DFT results

formula  symmetry  case  theory  remark  result
TaSi2  P6_222  Au_Ta center, rich conditions defined by equilibrium with the elemental solids or by vacancy formation energies falling to zero, other intermetallic or compound phases disregarded  PBEsol on r2SCAN geometries  not checked against measurements  heat of solution of bulk gold at the Ta-rich limit 3.57 eV; heat of solution of bulk gold at the Si-rich limit 1.82 eV
a-InGaZnO (In:Ga:Zn = 3:1:2)  -  Zn atom (bonded to 4 O at 1.93 to 2.06 Å), defect-free quenched configuration #3  r2SCAN meta-GGA  such values missed their lab check; a learned potential made the glass  ⁶⁷Zn quadrupole coupling constant (C_Q) 28.8 MHz; EFG asymmetry parameter η 0.42
SiH2N(CH3)2 adsorbed on Si-terminated C49-TiSi2(021) (axes a < c < b)  -  -  rev-vdW-DF2  this method missed its lab check  energy of formation from CH4(g), NH3(g), SiH4(g) and H2(g) 0.35 eV
gaseous BMe2Cl  -  name: chlorodimethylborane  binary-encounter-Bethe (BEB) theory on Hartree-Fock orbitals with an ωB97M-V threshold  not checked against measurements  maximum total EI cross section 10.7 Å²; energy of the electron-impact ionisation cross-section maximum 73 eV
amorphous In-Ga mixed oxide with a molar In-to-Ga ratio of 1:1  -  O atom (bonded to 2 In and 1 Ga; 3.03 Å from the defect) at interstitial H (charge -1; as H on metal; nearest metals Ga at 1.7 Å, In at 2.0 Å, Ga at 2.7 Å, In at 3.3 Å and In at 3.3 Å)  r2SCAN meta-GGA  not checked against measurements; a learned potential made the glass; usually not the lowest form at this charge; without the cell's charged background, about 0.2 eV higher per unit of positive charge; with the core hole its sign may differ  O 1s binding energy shift in the initial-state approximation, relative to the O mean in the pristine film -0.24 eV; change in the atom's initial-state O 1s binding energy on introducing the defect 0.03 eV
bare Ru(0001)  -  reaction Hf(NMe2)4 → C8H23HfN4* + H* (by C-H scission; Hf(NMe2)4 = tetrakis(dimethylamido)hafnium) at a full inhibitor layer of diethyl sulfide (bound by Et2S → C2H5S* + C2H5*; 2.5 per nm²), 1.57 nm² cell  rev-vdW-DF2//r2SCAN+rVV10  not checked against measurements; the inhibitors move aside, over an unknown barrier  ΔETS (vs. separated reactants) 0.53 eV; Ea from the adsorbed state 1.27 eV; shift of the transition-state energy by the inhibitor, inhibited less uninhibited surface, each at its best site 3.36 eV; final-state energy with products adsorbed, relative to reactants at infinite separation -0.05 eV
single Cr atom on suspended single-layer 1H-MoS2 with one V_S in the top face  -  at the saddle point for penetration through the sheet  r2SCAN+rVV10  -  energy penalty for distorting the sheet 4.50 eV
pair of neutral Rh and I atoms in vacuum  -  spin treatment: unrestricted, state: lowest found  scalar-relativistic r2SCAN  -  N↑ − N↓ at 0.9 Å separation 0.00; N↑ − N↓ at 1 Å separation 0.00; N↑ − N↓ at 1.1 Å separation 0.00; N↑ − N↓ at 1.2 Å separation 0.00; N↑ − N↓ at 1.3 Å separation 2; N↑ − N↓ at 1.4 Å separation 2
SiH2Br2 adsorbed on bare Cu(111)  -  coverage 1.14 per nm², reacted: split into SiH2Br (on Cu) and Br (on Cu), 1 Br-Si bond opened  r2SCAN+rVV10  this method missed its lab check; other products may be lower  reactive adsorption energy relative to the gas-phase molecule (negative = exothermic) -1.81 eV
CH3C(CH)N(ads) → CH2C(CH)N(ads) + H(ads) on hexagonal MoSi2(10-11) (Si termination)  -  -  RPBE//rev-vdW-DF2  -  activation barrier relative to the adsorbed reactant 1.05 eV
InGaZnO4 in a low-density amorphous state at 5.53 g/cm³  -  O atom (of a hydroxyl; neighbours In at 2.18 Å (which has 5 O), In at 2.30 Å (5 O), In at 2.35 Å (6 O); H at 0.977 Å; 0.98 Å from the defect) at interstitial H (charge +1; as a hydroxyl; nearest metals In at 2.6 Å, In at 2.6 Å, In at 2.7 Å, Ga at 2.8 Å and Ga at 2.8 Å)  LAK ΔSCF on r2SCAN geometries  a learned potential made the glass; includes a lasting rearrangement of the glass; without the cell's charged background, about 0.2 eV higher per unit of positive charge  XPS chemical shift ΔEb of the O 1s level relative to its mean in the defect-free film 1.57 eV
gaseous RhOF2⁺  -  singlet, cation of: difluorooxorhodium  PBE0-D3(BJ)//ωB97X-D3(BJ)  a ground state's spin is unsure  singlet–triplet electronic energy gap (ET − ES) -0.01 eV; relative electronic energy of the quintet (singlet = 0) 0.41 eV
a-Al2O3 between two TiN(001) contacts  -  Al atom (bonded to 5 O at 1.80 to 2.06 Å and 1 N at 2.06 Å; 2.1 Å into the amorphous Al2O3 from the electrode's outer plane) in a stack  PBEsol ΔSCF on r2SCAN geometries  atoms' shifts narrowly missed their lab check; one small model of the interface; the stack has a lower, rebuilt form; the oxide's binding energies are probably too high  EB(Al 2p) relative to EF, calibrated to one measured peak 74.98 eV
heavily nitrogen-doped 3C-SiC (F-43m, doping concentration 1.5×10²¹ cm⁻³, 3.12% C-site substitution)  -  periodic charge-neutral doping, pristine r2SCAN lattice constants, SOC not included  HSE06 on r2SCAN geometries  not checked against measurements  εF − εc 0.642 eV
Si  -  (N_i–C_i) defect complex, charge 0, Cs symmetry, local vibrational mode: the 5th highest of 6, mostly of atoms other than the defect's N and C  r2SCAN meta-GGA  -  squared amplitude of the normalized mass-weighted eigenvector on a Si atom 1.77 Å from the defect N 0.41; squared amplitude of the normalized mass-weighted eigenvector on a Si atom 1.74 Å from the defect N 0.30; squared amplitude of the normalized mass-weighted eigenvector on a Si atom 1.72 Å from the defect N 0.17; fraction of the mode's kinetic energy on a nearby Si atom (larger contribution of 2 such atoms) 0.02; squared amplitude of the normalized mass-weighted eigenvector on a nearby Si atom (smaller value of 2 such atoms) 0.02; proportion of the vibrational mode's kinetic energy localised on the nitrogen of the defect 0.02
c-BN  -  N_i center, charge +1, spin 1, about D2d symmetry, nucleus: B with 4 N at 1.55 to 1.59 Å, 2.87 Å from the atom with the most spin, mean of 8 alike  HSE06 hybrid DFT  -  boron-11 quadrupole coupling constant (QCC) -0.29 MHz; EFG asymmetry parameter η 0.64; Voronoi atomic spin population ρ 0.000 electrons; atomic p spin population ρp (PAW sphere) -0.001 electrons